We ran r2SCAN on cubic NaYRuH₆ (space group F4̄3m, cubic) and found that its calculated least direct gap is 2.96 eV.
We ran HSE06 on orthorhombic CsBi₃O₄I₂ (space group Amm2, orthorhombic) and found that its calculated least direct gap is 3.00 eV and its density is 6.93 g/cm³.
We ran HSE06 on LiMnP (space group P4/nmm) and found that its calculated least direct gap is 2.01 eV.
When orthorhombic platinum dioxide (space group Pnma, orthorhombic) is calculated with r2SCAN, the calculated least direct gap is 1.23 eV.
When CsZnBr3 (space group R3m) is calculated with HSE06, the calculated least direct gap is 4.25 eV.
We ran HSE06 on tetragonal Cd₂(SO₄)S (space group I4̄2d, tetragonal) and found that its calculated least direct gap is 4.13 eV.
We ran HSE06 on CsAu3S2 (space group P-3m1) and found that its calculated least direct gap is 2.70 eV.
We ran r²SCAN+rVV10 on orthorhombic Ba₅As₄ (space group Cmce, orthorhombic) and found that its calculated least direct gap is 1.12 eV.
When cubic Tl₂HfF₆ (space group F4̄3m, cubic) is calculated with HSE06, the calculated least direct gap is 5.22 eV.
We ran HSE06 on orthorhombic BaCaSn₂O₆ (space group Pmc2₁, orthorhombic) and found that its calculated least direct gap is 3.44 eV, its calculated band gap with spin-orbit coupling is 3.40 eV, its density is 6.38 g/cm³ and its energy above competing phases is 45 meV/atom.
We ran r2SCAN on rhombohedral RbAuH₂ (space group R3̄m, rhombohedral) and found that its calculated least direct gap is 3.72 eV.
When monoclinic ZnGeAsP (space group Cc, monoclinic) is calculated with HSE06, the calculated least direct gap is 1.63 eV, the density is 4.73 g/cm³ and the energy above competing phases is 3 meV/atom.
When monoclinic BiSbBr₂ (space group C2/m, monoclinic) is calculated with HSE06, the calculated least direct gap is 1.08 eV.
We ran HSE06 on monoclinic HgSnCl₃ (space group C2/m, monoclinic) and found that its calculated least direct gap is 3.11 eV.
We ran HSE06 on orthorhombic yttrium fluoroselenide (space group Pmmn, orthorhombic) and found that its calculated least direct gap is 3.53 eV.
When orthorhombic Cs₂Cd₃Te₄ (space group Ibam, orthorhombic) is calculated with HSE06, the calculated least direct gap is 2.45 eV. In the lab, Cs2Cd3Te4 (Ibam) shows a band gap of 2.45 eV (single crystal, direct, undoped).
When tetragonal LiMgBN₂ (space group I4̄m2, tetragonal) is calculated with r2SCAN, the calculated least direct gap is 3.90 eV.
When rhombohedral NH₄GeI₃ (space group R3m, rhombohedral) is calculated with rev-vdW-DF2, the calculated least direct gap is 0.79 eV.
We ran HSE06 on zinc-blende BeSe (space group F-43m) and found that its calculated least direct gap is 5.37 eV. Experiment gives it a smallest direct gap of 5.5 eV (zincblende, direct gap at zone centre).
When cubic TaOsSb (space group F4̄3m, cubic) is calculated with HSE06, the calculated least direct gap is 2.35 eV.
When tetragonal Be₂GeSe₄ (space group I4̄, tetragonal) is calculated with HSE06, the calculated least direct gap is 2.24 eV.
We ran HSE06 on PbAl2S4 (space group I-4) and found that its calculated least direct gap is 3.17 eV.
We ran r2SCAN on monoclinic ZnAl₂As₄ (space group C2/c, monoclinic) and found that its calculated least direct gap is 1.54 eV.
When trigonal tin disulfide (space group P3̄1c, trigonal) is calculated with HSE06, the calculated least direct gap is 2.43 eV. Experiment gives SnS2 (CdI2 type (C6), P-3m1) a smallest direct gap of 2.88 eV (direct transition, optical absorption).